Calculated properties

BaMnZnAs2 [I-4m2]; r2SCAN linear response; magnon band width W_mag (linear-response method) 72 meV; paramagnetic Curie temperature θp from linear-response theory -580 K; spin-wave velocity (linear response) 32.0 km s⁻¹